First-principles data

Task: estimate the r2SCAN result for Ir4EuNaP4 (space group P4/mmm).
Answer: net magnetic moment μ 0.70 μ_B/atom

Task: estimate the r2SCAN+rVV10 result for elpasolite LuNaCs2Br6 (space group Fm-3m).
Answer: net magnetic moment μ 0.00 μ_B/atom